First-principles data

- ruthenium substituted for molybdenum at the (114)[1-10] symmetrical tilt grain boundary in C11b-structured MoSi2, one solute atom per 0.81 nm²: GGA-PBEsol (remark: not checked against measurements) segregation energy from a substitutional site in bulk MoSi2 (negative if bound) (most stable site) -1.02 eV
- Cu substituting for Mo at the coincidence interface of tetragonal MoSi2(110) with Ti-terminated TiN(111), substituting on the most compressed Mo site, one solute atom per 0.71 nm², matched at 4:9 surface cells, rotated by 0.1°, TiN strained by 0.9% and 0.6%: r²SCAN (remark: not checked against measurements; an idealized interface, with no sites tried inside the TiN) segregation energy from a substitutional site in bulk MoSi2 (negative if bound) -0.03 eV